Calculated properties

Task: estimate the PBEsol result for RuRh (R-3m) (-1.5% biaxial strain in the (11-20) plane).
Answer: average band velocity magnitude at E_F 6.151 10⁵ m/s

Q: What does LDA give for GaCuAg (#160)?
A: The average band velocity magnitude at E_F is 10.26 10⁵ m/s.

Q: What does LDA give for YGa3 (Pm-3m) (remark: doubtful)?
A: The average band velocity magnitude at E_F is 6.475 10⁵ m/s.

Q: What does LDA give for 1T-titanium diselenide (remark: doubtful)?
A: The average band velocity magnitude at E_F is 4.269 10⁵ m/s.

Q: What does PBEsol give for O3-lithium nickel oxide (-0.75% biaxial strain in the (0001) plane)?
A: The average band velocity magnitude at E_F is 1.633 10⁵ m/s, the near-E_F spin polarization is 99.92 % and the largest single-site spin moment (m_max) is 0.746 μ_B.

Q: What does LDA give for body-centered cubic gold?
A: The average band velocity magnitude at E_F is 14.58 10⁵ m/s, the second-order elastic constant C11 is 195.2 GPa, the second-order elastic constant C12 is 201.3 GPa and the second-order elastic constant C44 is 99.04 GPa.

Task: estimate the PBE result for rock salt cadmium selenide (+3.6% uniaxial strain along [111], other dimensions held).
Answer: average band velocity magnitude at E_F 4.095 10⁵ m/s, energy relative to the unstrained structure 7.654 meV atom⁻¹ and applied uniaxial stress (σ > 0 for tension) 3.135 GPa

Q: What does LAK give for Hg2TeS (R-3m) (on the lattice of Pb2TeS) (remark: doubtful)?
A: The average band velocity magnitude at E_F is 4.754 10⁵ m/s.

Q: What does PBE give for YLa (#156) (+1.5% shear strain between [1-100] and [11-20]) (remark: doubtful)?
A: The average band velocity magnitude at E_F is 2.227 10⁵ m/s.

Task: estimate the r2SCAN result for HfN (hafnium nitride) (#194) (remark: doubtful: the k-mesh, or the interpolation on it, may be too coarse).
Answer: average band velocity magnitude at E_F 4.972 10⁵ m/s

Task: estimate the PBEsol result for hcp nickel (remark: doubtful).
Answer: average band velocity magnitude at E_F 1.945 10⁵ m/s

Task: estimate the PBE result for Fe2CoNi (P4/mmm) (remark: doubtful).
Answer: average band velocity magnitude at E_F 2.315 10⁵ m/s